Computed values

- dolomite (CaMg(CO3)2): DFT (r2SCAN) magnetic moment per atom 0.00 μB/atom
- GeMo2O7 (space group P2/c): r2SCAN+rVV10 magnetic moment per atom 0.00 μB/atom
- MnRu2Se5 (space group P21): DFT (r2SCAN) magnetic moment per atom 0.00 μB/atom
- Cu2RhIrRe2S8 (space group I-42m): hybrid DFT (HSE06) magnetic moment per atom 0.00 μB/atom
- TiN (space group P63/mmc): DFT (r2SCAN) magnetic moment per atom 0.00 μB/atom
- Ti5Mn2In3 (space group P4/mmm): DFT (r2SCAN) magnetic moment per atom 0.00 μB/atom
- Mg3Be4As4Se (space group R-3m): r2SCAN+rVV10 magnetic moment per atom 0.00 μB/atom
- CuGa3O6 (space group Pc): DFT (r2SCAN) magnetic moment per atom 0.00 μB/atom
- LaInGa2O6 (space group Pmc21): DFT (r2SCAN) magnetic moment per atom 0.00 μB/atom
- LuSc3O6 (space group R-3): DFT (r2SCAN) magnetic moment per atom 0.00 μB/atom
- Tl3GaSb4 (space group P-43m): DFT (r2SCAN) magnetic moment per atom 0.00 μB/atom
- Ti2Pt3Ag (space group Pbcm): DFT (r2SCAN) magnetic moment per atom 0.00 μB/atom
- Cr3O5 (space group C2/c): hybrid DFT (HSE06) magnetic moment per atom 0.00 μB/atom
- ReFeSi (space group Ama2): DFT (r2SCAN) (remark: the magnetic order is undecided) magnetic moment per atom 0.43 μB/atom
- Ru2AgGe (space group Fm-3m): DFT (r2SCAN) magnetic moment per atom 0.32 μB/atom
- chalcopyrite AgAlS2: r2SCANh magnetic moment per atom 0.00 μB/atom